Calculated properties

Compound; Symmetry; Case; Theory; Remark; Result
AlN (aluminium nitride); -; Sc replacing Al, charge q = 0, n_def = 1×10²⁰ cm⁻³; PBEsol (partly with r2SCAN force constants) + T-matrix and Boltzmann transport; the same calculation in r2SCAN missed its lab check; "average phonon-defect scattering rate at 2 THz due to the mass difference only 0.064 ns⁻¹; average phonon-defect scattering rate at 3 THz due to the mass difference only 0.37 ns⁻¹; average phonon-defect scattering rate at 4 THz due to the mass difference only 1.5 ns⁻¹; average phonon-defect scattering rate at 6 THz due to the mass difference only 20 ns⁻¹; average phonon-defect scattering rate at 8 THz due to the mass difference only 29 ns⁻¹; average phonon-defect scattering rate at 12 THz due to the mass difference only 24 ns⁻¹"
3C-SiC; F-43m; Ge on C's site, charge +2, 2 unpaired electrons, no free-carrier scattering, 1e20 defects/cm³; PBEsol (partly with r2SCAN force constants) + T-matrix and Boltzmann transport; "the same calculation in r2SCAN missed its lab check on dopants that give free carriers; leaves out scattering by the defect's spin or reorientation; rough, as its electronic state depends on the k-points"; "average phonon-defect scattering rate at 2 THz due to the mass difference only 0.41 ns⁻¹; average phonon-defect scattering rate at 3 THz due to the mass difference only 2.8 ns⁻¹; average phonon-defect scattering rate at 4 THz due to the mass difference only 15 ns⁻¹; average phonon-defect scattering rate at 6 THz due to the mass difference only 220 ns⁻¹; average phonon-defect scattering rate at 8 THz due to the mass difference only 92 ns⁻¹; average phonon-defect scattering rate at 12 THz due to the mass difference only 66 ns⁻¹"
monoclinic gallium sesquioxide; -; Li replacing Ga, tetrahedral Ga position, defect charge -2, defect conc. 1E20/cm³, carrier–phonon scattering omitted; HSE06 (partly with r2SCAN force constants) + T-matrix and Boltzmann transport; "the same calculation in r2SCAN missed its lab check on dopants that give free carriers; the change in the bonds probably reaches beyond the atoms calculated"; "average phonon-defect scattering rate at 1.5 THz due to the mass difference only 0.29 ns⁻¹; average phonon-defect scattering rate at 2 THz due to the mass difference only 1.0 ns⁻¹; average phonon-defect scattering rate at 3 THz due to the mass difference only 3.9 ns⁻¹; average phonon-defect scattering rate at 4 THz due to the mass difference only 15 ns⁻¹; average phonon-defect scattering rate at 6 THz due to the mass difference only 50 ns⁻¹"